Calculated properties

Task: estimate the PET-MAD-S 1.6 (machine-learned potential) result for monoclinic CsAg2Cl2I (P21/m, no. 11).
Answer: volume 33.6 Å^3/atom

Task: estimate the DFT (PBEsol) result for MgAgAl (Cmcm).
Answer: volume 18.3 Å^3/atom

Q: What does DFT (LDA) give for rhombohedral W3VC2N2 (R-3m, no. 166)?
A: The N(E) within ~0.2 eV of EF is 0.615 states/eV per atom.

Task: estimate the DD-r²SCANH result for BaAu2SiTe3Se (P1) (+1.6% uniaxial strain along [100]).
Answer: computed energy gap 1.76 eV

Task: estimate the hybrid DFT (HSE06) result for ZnRuAs (P4/nmm).
Answer: elastic stiffness constant C33 265.5 GPa, elastic stiffness constant C44 48.91 GPa, Poisson's ratio (Voigt–Reuss–Hill average) 0.289, isotropic aggregate VP 5.336 km s⁻¹, speed of sound (shear waves, polycrystal) 2.908 km s⁻¹ and θD^el 384.9 K

Q: What does LDA (VWN) give for tetragonal Nb3Sc2Zn (P4/mmm, no. 123) (using the Zr3Sc2Zn cell parameters)?
A: The N(E) within ~0.2 eV of EF is 1.220 states/eV per atom.

Task: estimate the DFT (r2SCAN) result for hexagonal Ca3PdAl3Ge2 (P-62m, no. 189).
Answer: volume 20.4 Å^3/atom

Task: estimate the hybrid DFT (HSE06) result for rhombohedral K4STe (R-3m, no. 166).
Answer: computed direct band gap 2.783 eV

Q: What does vdW-DF2 give for triclinic AlGa3O4 (P1, no. 1)?
A: The E_f is -2.05 eV per atom.

Q: What does HSE06+D3 give for triclinic SiAsS (P-1, no. 2) (-1.2% [100] uniaxial strain)?
A: The computed direct band gap is 2.654 eV, the strain energy Es is 0.320 meV/atom and the uniaxial stress (+ tensile, − compressive) is -0.302 GPa.

Q: What does r²SCAN-L give for monoclinic NbZn (P21/m, no. 11) (remark: doubtful)?
A: The average vF is 3.115 10⁵ m/s.

Q: What does PBEsol+SOC give for cubic MgTi3N (Pm-3m, no. 221)?
A: The N(E) within ~0.2 eV of EF is 0.626 states/eV per atom.

Q: What does MACE-MPA-0 (machine-learned potential) give for rhombohedral NbIr3Si4 (R3, no. 146)?
A: The GH is 74.80 GPa, the Hill Young's modulus EH is 200.8 GPa, the elastic stiffness constant C11 is 311.7 GPa, the elastic stiffness constant C12 is 159.3 GPa, the elastic stiffness constant C13 is 150.0 GPa and the elastic stiffness constant C33 is 367.7 GPa.

Q: What does DFT (LDA) give for tetragonal ZrNb2W3 (P4/mmm, no. 123)?
A: The N(E) within ~0.2 eV of EF is 1.006 states/eV per atom.

Q: What does SG4 give for InSBr (P3m1) (remark: doubtful: it includes the strain energy of another functional's geometry)?
A: The E_f is -0.71 eV per atom.

Q: What does hybrid DFT (HSE06) give for tetragonal RbNaTe (P4/nmm, no. 129)?
A: The volume is 37.6 Å^3/atom.